{"formula": "V₂InC", "sg": "P6₃/mmc, No. 194", "xc": "r2SCAN", "magnetic moment [μB/atom]": 0.00}
{"formula": "Hf₃Nb₂As₃", "sg": "P6₃/mcm, No. 193", "xc": "r2SCAN", "magnetic moment [μB/atom]": 0.00}
{"formula": "BaLa₂O₂", "sg": "I4/mmm, No. 139", "xc": "r2SCAN", "magnetic moment [μB/atom]": 0.00}
{"formula": "HfZrS₆", "sg": "Pm, No. 6", "xc": "r2SCAN+rVV10", "magnetic moment [μB/atom]": 0.00}
{"formula": "skutterudite RhSb₃", "xc": "r2SCAN", "magnetic moment [μB/atom]": 0.00}
{"formula": "Rb2SnP2", "sg": "Ibam", "xc": "HSE06", "magnetic moment [μB/atom]": 0.00}
{"formula": "TaWS₄", "sg": "Pm, No. 6", "xc": "r2SCAN+rVV10", "magnetic moment [μB/atom]": 0.00}
{"formula": "Li₄P₂O₇", "sg": "P1̄, No. 2", "xc": "HSE06", "magnetic moment [μB/atom]": 0.00}
{"formula": "CsSnI₃", "sg": "Pnma, No. 62", "xc": "r2SCAN", "magnetic moment [μB/atom]": 0.00}
{"formula": "RhPt₃", "sg": "I4/mmm, No. 139", "xc": "r2SCAN", "magnetic moment [μB/atom]": 0.53}
{"formula": "Ca₄ReN₄", "sg": "P1̄, No. 2", "xc": "r2SCAN", "magnetic moment [μB/atom]": 0.00}
{"formula": "PtAsBr", "sg": "P4₂/mmc, No. 131", "xc": "r2SCAN", "magnetic moment [μB/atom]": 0.00}
{"formula": "Mg31Ru32TlP32", "sg": "Cm", "xc": "PBEsol", "magnetic moment [μB/atom]": 0.00}
{"formula": "MgPdF₆", "sg": "R3̄, No. 148", "xc": "r2SCAN", "magnetic moment [μB/atom]": 0.00}
{"formula": "ThCr2Si2-type YIr₂Si₂", "xc": "PBEsol", "magnetic moment [μB/atom]": 0.00}
{"formula": "Tl₉NdTe₆", "sg": "I4/m, No. 87", "xc": "r2SCAN+rVV10", "remark": "4f moments left out", "magnetic moment [μB/atom]": 0.00}
{"formula": "SrPd₃Ga₂", "sg": "P6/mmm, No. 191", "xc": "r2SCAN", "magnetic moment [μB/atom]": 0.00}
{"formula": "Mg₈Cd₄Zn₄OS₁₅", "sg": "Cm, No. 8", "xc": "r2SCANh", "magnetic moment [μB/atom]": 0.00}
{"formula": "Cu₂GeSe₂S", "sg": "Cmc2₁, No. 36", "xc": "r2SCAN+rVV10", "magnetic moment [μB/atom]": 0.00}
{"formula": "Fe₂Al₃", "sg": "I4/mmm, No. 139", "xc": "PBEsol", "remark": "the magnetic order is undecided", "magnetic moment [μB/atom]": 0.05}
{"formula": "Gd₂CoGa₄Ge₂", "sg": "I4/mmm, No. 139", "xc": "r2SCAN", "magnetic moment [μB/atom]": 0.00}
{"formula": "Rb₄YBi(IO₃)₁₀", "sg": "C2, No. 5", "xc": "r2SCANh", "magnetic moment [μB/atom]": 0.00}
{"formula": "KCu3Te2", "sg": "C2/m", "xc": "r2SCAN+rVV10", "magnetic moment [μB/atom]": 0.00}
{"formula": "Zr₆RhTe₂", "sg": "P6̄2m, No. 189", "xc": "r2SCAN", "magnetic moment [μB/atom]": 0.00}
{"formula": "Sb₃Se₄", "sg": "R3̄m, No. 166", "xc": "r2SCAN+D4", "magnetic moment [μB/atom]": 0.00}
{"formula": "L21 Pd₂ZrSn", "xc": "r2SCAN", "magnetic moment [μB/atom]": 0.00}
{"formula": "Sm₂Ti₂O₇", "sg": "Fd3̄m, No. 227", "xc": "r2SCAN", "remark": "4f moments left out", "magnetic moment [μB/atom]": 0.00}
{"formula": "Nd₂Fe₄Ir₁₃", "sg": "R3m, No. 160", "xc": "r2SCAN", "remark": "4f moments left out", "magnetic moment [μB/atom]": 0.00}
{"formula": "ε-AuSn₂", "xc": "r2SCAN+rVV10", "magnetic moment [μB/atom]": 0.00}
{"formula": "monoclinic Pt₃Si", "xc": "revTPSS", "magnetic moment [μB/atom]": 0.00}
{"formula": "Hf₃NiN", "sg": "Cmcm, No. 63", "xc": "r2SCAN", "magnetic moment [μB/atom]": 0.00}
{"formula": "YRu3B2", "sg": "P6/mmm", "xc": "r2SCAN", "magnetic moment [μB/atom]": 0.00}